- Y<sub>2</sub>PdGe (010) (No. 38), 7.7 Å thick layer: TM N(E) within ~0.2 eV of E<sub>F</sub> 0.793 states/eV per atom
- AgAlO<sub>2</sub> (silver aluminum oxide) (No. 33): r2SCAN+D3(BJ)-ATM formation energy from the elements -2.11 eV per atom
- Ca<sub>3</sub>Ag<sub>2</sub>Al<sub>7</sub> (No. 166), Pd substitutional on Ag, 1 in every 8 substituted: AM05 N(E) within ~0.4 eV of E<sub>F</sub> 0.403 states/eV per atom
- BeGaAlSe4 (I-4): HISS calculated widest gap in the density of states around E<sub>F</sub> 3.247 eV, calculated ε(lowest unoccupied) − ε(highest occupied) 3.247 eV
- Mg<sub>5</sub>Si<sub>3</sub> (No. 69), As substitutional on Si (5-fold site), 1 in every 12 substituted: vdW-DF3-opt2 (remark: doubtful: it includes the strain energy of another functional's geometry) substitution energy -0.81 eV
- Co<sub>3</sub>GaAl<sub>2</sub> (No. 123): MACE-MPA-0 (machine-learned potential) C<sub>44</sub> 128.9 GPa, Voigt-Reuss-Hill Poisson ratio ν<sub>VRH</sub> 0.266, longitudinal sound velocity v<sub>l</sub> (polycrystalline) 6.747 km s⁻¹, polycrystalline shear wave velocity 3.809 km s⁻¹, elastic Debye temperature θ<sub>D</sub> 555.6 K
- HfZr<sub>3</sub>STe<sub>7</sub> (No. 156), Ti substitutional on Hf, 1 in every 4 substituted: SOGGA N(E) within ~0.4 eV of E<sub>F</sub> 0.335 states/eV per atom
- SeS<sub>3</sub> (No. 1): TASK directional harmonic mean hole mass ⟨1/m<sub>h</sub>*⟩⁻¹ 0.349 m0
- InGaNAs (No. 160): DFT-PBEsol G<sub>H</sub> 28.79 GPa, E<sub>Hill</sub> 77.58 GPa, C<sub>11</sub> 122.3 GPa, C<sub>12</sub> 66.94 GPa, C<sub>13</sub> 53.69 GPa, C<sub>33</sub> 174.8 GPa
- VInGa<sub>3</sub> (No. 166): PBEsol+DMFT max. long-lived d moment (PM state) 0.580 Bohr magnetons, maximum instantaneous local moment of a d shell 1.897 Bohr magnetons, mass enhancement factor 1.410
- TiVZn<sub>4</sub> (110) (No. 123), 7.7 Å thick layer: DFT (r2SCAN) (remark: doubtful) E<sub>vac</sub> − E<sub>F</sub> 4.11 eV
- Ti<sub>2</sub>N<sub>2</sub>S (No. 36): DFT (r2SCAN) cell volume per atom 18.0 A^3/atom
- BaCaCdPAs (100) (No. 36), 4.4 Å thick layer: hybrid DFT (HSE06) average nearest-neighbor distance 2.693 Å, geometric slab thickness excluding atomic radii 5.953 Å, separation of the closest pair of atoms 2.556 Å
- Ni<sub>6</sub>ZnGa<sub>8</sub> (10-11) (No. 148), 11.1 Å thick layer: DFT (r2SCAN) surface energy σ 1.74 J/m²
- IrNiSi (No. 216), Sb substitutional on Si, 1 in every 8 substituted: DFT-PBEsol substitution energy 2.36 eV
- double perovskite Sc<sub>2</sub>MnNiO<sub>6</sub> (010), 10.7 Å thick layer: r2SCAN+rVV10 (remark: not the ground state; doubtful: it includes the strain energy of another functional's geometry) surface energy σ 1.97 J/m²